Simulation summary

isolated neutral W–Tl atom pair, energies in the center-of-mass system, classical scattering by the repulsive branch of the lowest state identified by scalar-relativistic Hartree-Fock (remark: not checked against measurements) -> diffusion cross section at 100 eV 6.05 Å², diffusion cross section at 300 eV 3.88 Å², diffusion cross section at 1000 eV 2.28 Å², diffusion cross section at 3000 eV 1.33 Å²
gas-phase dissociative electron attachment e⁻ + MoCpF → MoF + Cp⁻ by PBE0-D3(BJ)//ωB97X-D3(BJ) (remark: not checked against measurements) -> thermochemical threshold at 0 K 2.18 eV
amorphous In-Ga-Zn oxide (In:Ga:Zn = 3:1:1), O atom (bonded to 2 In and 2 Ga at 1.89 to 2.47 Å), defect-free, quenched sample 4 by LAK on r²SCAN geometries (remark: such values missed their lab check; a learned potential made the glass) -> ¹⁷O C_Q 3.38 MHz
Si(100)-(2×1) with one F on each dimer atom and adsorbed NH$_{2}$, molecular adsorbate, areal density 0.85 nm⁻² by r²SCAN+rVV10 (remark: not checked against measurements; at best metastable, as a reacted form is lower in r2SCAN+rVV10; a bond of the surface opens) -> E$_{ads}$ (negative for stable adsorption) -2.46 eV
hcp cobalt, substitutional P dopant by DFT (PBEsol) (remark: the same calculation in RPBE missed its lab check) -> defect relaxation volume -1.4 Å³, formation energy sensitivity to equibiaxial tensile strain in the (001) plane, ∂E$_{form}$/∂ε 32 meV/%, formation energy change per unit tensile strain under [100] uniaxial stress 9 meV/%
isolated neutral Na–Sc atom pair, lowest-energy spin-unrestricted solution found by scalar-relativistic LDA (remark: unlike r2SCAN's) -> net number of unpaired electrons at 0.125 Å 0.00, net number of unpaired electrons at 0.15 Å 0.00, net number of unpaired electrons at 1 Å 2, net number of unpaired electrons at 1.1 Å 2, net number of unpaired electrons at 1.2 Å 2
glassy InGaZnO$_{4}$, O atom (bonded to 1 In, 2 Ga and 1 Zn; 2.69 Å from the defect) at an O vacancy holding one H (charge -1; as H on metal; the missing O was bonded to 2 Ga and 1 Zn; nearest metals Ga at 1.9 Å, Zn at 2.1 Å, Ga at 2.7 Å, Ga at 3.1 Å and Zn at 3.4 Å) by DFT (r2SCAN) (remark: not checked against measurements; a learned potential made the glass; it may ionize in a larger cell; metals trap two of the electrons, and in HSE06 such forms are almost never as stable as charge +1; without the cell's charged background, about 0.2 eV higher per unit of positive charge; with the core hole its sign may differ) -> initial-state O 1s core-level shift (CLS) from the mean O binding energy in the defect-free film 0.42 eV, initial-state chemical shift of the O 1s XPS binding energy from the same atom's defect-free value 0.09 eV
gas-phase silylation Rh(hfac)(CO)2 + Si2H6 → Rh(SiH3)(CO)2 + SiH3OC(CF3)(CHC(CF3)(O)), hfac: hexafluoroacetylacetonate by PBE0-D3(BJ)//ωB97X-D3(BJ) (remark: not checked against measurements) -> enthalpy of the singlet transition state for step 2 of 2 relative to the separated reactants at 298 K 91.8 kJ/mol
the reaction Al(Me-amd)(CH3)2* → Al(Me-amd)(CH3)* + CH3* on Cu(111), Me-amd: N,N'-dimethylacetamidinate by RPBE//rev-vdW-DF2 -> apparent activation barrier, referenced to the gas-phase reactant 1.37 eV
gaseous GeHBr3⁻, doublet, anion of: tribromogermane by ωB97X-D3(BJ) -> Ge–H distance 1.554 Å, shortest central atom–ligand distance d(Ge–Br) 2.390 Å, maximum centre-to-ligand Ge–Br distance 2.525 Å, min ∠Br-Ge-Br 105 deg, widest Br–Ge–Br angle 145 deg, minimum bond angle θ(Br–Ge–H) 96 deg
Ru (ruthenium) in P6$_{3}$/mmc, migration of the Br interstitial by r²SCAN+rVV10 on rescaled r²SCAN geometries (remark: not checked against measurements; the small cell strains the interstitial, raising its energy; the small cell strains the saddle, raising its energy) -> classical (001) in-plane migration barrier (no ZPE) 0.64 eV, energy barrier to diffusion parallel to the (001) plane with zero-point vibrational energy from r2SCAN 0.62 eV
interstitial H in amorphous Ga-Zn-O with an Ga/Zn atomic ratio of 1/1, 162-atom model no. 4, E$_{F}$ = E$_{CBM}$, chemical potential from ½H$_{2}$ by HSE06 (relaxed in HSE06) (remark: a learned potential made the glass; not checked against measurements; includes a lasting rearrangement of the glass) -> formation energy at the energetically preferred site for a hydroxyl beside a pair of trapped electrons, net charge -1 0.16 eV
rearranged form of bare C54-TiSi2(001), after adsorbing 15.3 H per nm², 1.57 nm² surface cell by r²SCAN+rVV10 (remark: a rebuilt layer, which a real surface needn't reach; from a provisional projection) -> mean ICOHP prior to modification of the retained back-bonds to Si and Ti neighbours, for surface Ti later bound to 3 newly introduced H -1.90 eV, average ICOHP per intact back bond to Si or Ti on the modified surface, for surface Ti coordinated by 3 added H -1.78 eV
Si–O scission (cluster: Si(CH$_{3}$)(OH)$_{2}$-OSiH$_{3}$, model for: low-k SiCOH, etchant: aq. F⁻), 3 additional explicit H₂O, etchant at 1 mol L⁻¹, associative reaction path by PBE0-D3(BJ)/SMD//B3LYP-D4 (remark: this method missed its lab check) -> complexation free energy at 25 °C (reactant complex minus separated reactants) 14.2 kJ/mol, ΔG$_{TS1}$ relative to the sum of the isolated reactants (Si–F bond making, T = 25 °C) 65.1 kJ/mol, G(adduct intermediate) − G(separated reactants) at 25 °C 47.4 kJ/mol, G$_{rel}$(TS2) at 25 °C (Si–O bond rupture, isolated reactants = 0) 66.6 kJ/mol, ΔG(separated reactants → product complex) at 25 °C 26.9 kJ/mol
a-InGaO (In:Ga = 1:1), O atom (neighbours Ga at 1.88 Å (which has 5 O), In at 2.05 Å (6 O), In at 2.32 Å (7 O)), quenched structure 1, no defects, broadening of 1 eV, energy axis shifted so the ZnO peak matches experiment by r²SCAN with a full core hole (remark: not checked against measurements; a learned potential made the glass) -> O K-edge XAS peak cross-section (1st of 2 peaks) 1.22 Mb, σ$_{peak}$ (O K-edge, 2nd of 2 peaks) 0.58 Mb
the aqueous reaction H2O + Si(OH)3(CH2SiH3) → SiH3(CH3) + Si(OH)4, undissociated molecules at 1 mol/L in pure water, no explicit solvent by r²SCAN-D4/SMD//B3LYP-D4 (remark: checked against only a few measurements) -> free energy of reaction ΔG$_{r}$ (T = 25 °C) -100.4 kJ/mol
Ga-substitutional Sn in freestanding ML GaTe by r²SCAN+rVV10 (remark: not checked against measurements) -> formation energy when neutral (from α-Sn and solid Ga) 1.41 eV
monoclinic zirconia in P2$_{1}$/c, substitutional F impurity at the O site, O site with CN = 3, q = +1, excl. free-carrier scattering, direction-averaged by HSE06 (partly with r²SCAN force constants) + T-matrix and Boltzmann transport (remark: the same calculation in r2SCAN missed its lab check on dopants that give free carriers; the defect's scattering is probably a little low; the host's anharmonic force constants fit less well than usual) -> phononic thermal conductivity at 300 K with 1 × 10¹⁷ defects per cubic centimeter 11.1 W/(m K), phonon thermal conductivity at 300 K and a defect density of 1 × 10¹⁸ cm⁻³ 11.1 W/(m K), phonon contribution to the thermal conductivity at 300 K with 1 × 10¹⁹ defects per cm³ 11.1 W/(m K), phonon thermal conductivity at 300 K and a defect density of 1 × 10²⁰ cm⁻³ 10.8 W/(m K), phonon heat conductivity for 1 × 10²¹ defects per cubic centimeter at 300 K 9.06 W/(m K)
gas-phase dissociative ionization e⁻ + GaBr3(NCMe) → GaBr3⁺ + MeCN + 2 e⁻, NCMe: acetonitrile by B2GP-PLYP-D3(BJ)//ωB97X-D3(BJ) (remark: not checked against measurements) -> thermochemical threshold at 0 K 11.23 eV
amorphous Si$_{3}$N$_{4}$ with 4.3×10¹⁴ cm⁻² NH$_{2}$ and 4.3×10¹⁴ cm⁻² NH, reaction N-H* + Ru(EtCp)(NC4H4) → N-Ru(EtCp)* + pyrrole (Ru(EtCp)(NC4H4) = (ethylcyclopentadienyl)(pyrrolyl)ruthenium), 1.16 nm² supercell by optB88-vdW//r²SCAN+rVV10 (remark: r2SCAN+rVV10 missed its lab check on barriers; its edge-sharing tetrahedra may be unusually reactive; one patch of a glass that a learned potential made; the slab has a lower form) -> activation energy E$_{a}$ referenced to the adsorbed state 1.17 eV, E$_{TS}$ relative to the separated reactants 0.04 eV
dissociative electron ionisation of an isolated PtOF$_{2}$ molecule into PtOF⁺, atomic fluorine and 2 outgoing electrons by PBE0-D3(BJ)//ωB97X-D3(BJ) (remark: not checked against measurements) -> thermochemical threshold at 0 K 13.53 eV
alpha-gallium oxide in R-3c, substitutional Fe impurity at the Ga site, chemical potentials referenced to the elemental phases by rev-vdW-DF2 with HSE06 band edges (remark: not checked against measurements) -> formation energy with the Fermi level at midgap 1.84 eV, equilibrium charge state for a mid-gap Fermi level 0.00 e
amorphous HfO2 with 6.7 OH per nm², reaction CH3O3S* + H2O → MeSO3H + OH* at a full inhibitor layer of methanesulfonic acid (bound by MeSO3H + OH* → CH3SO3* + H2O; 4.2 per nm²), 1.19 nm² cell, gas at 10 Pa by transition-state theory on ωB97M-V//r²SCAN+rVV10 (remark: r2SCAN+rVV10 missed its lab check on layers' densities and losses; a higher saddle may lie on the way; an upper limit; one patch of a glass that a learned potential made) -> Arrhenius activation energy of the reaction from the adsorbed state at 250 °C 2.66 eV, log10 k$_{fwd}$ (k$_{fwd}$ in s⁻¹, adsorbed reactant) at 250 °C -12.4, log10 of the reaction probability at 250 °C -20.2
water-induced Ti–O bond scission in aqueous Ti(OH)$_{3}$-OTi(OH)$_{3}$ (a molecular model of TiO$_{2}$), hydrolysis pathway, in pure water, 3 extra water molecules treated explicitly by PBE0-D3(BJ)/SMD//B3LYP-D4 (remark: this method missed its lab check; the metal has fewer neighbors than in many solids, so may react far more easily than its film; the metal may hold too few waters; ωB97M-V's barriers on metals are below measured ones; forms with a further bridge, which can be much lower, were left out) -> effective activation Gibbs energy at 25 °C (maximum rise above the lowest preceding minimum, reactants included) 47.1 kJ/mol, log10 of the per-bond transition state theory rate in s⁻¹ at 25 °C in pure H2O 4.5